amorphous Ge28Se55Te17
functional: r2SCAN with HSE06's shift
remark: a learned potential made the glass
index of refraction (n) for 1550 nm light: 2.739

a-Ge₄₀Ga₁₁Se₄₉
functional: r2SCAN with HSE06's shift
remark: a learned potential made the glass
index of refraction (n) for 1550 nm light: 3.482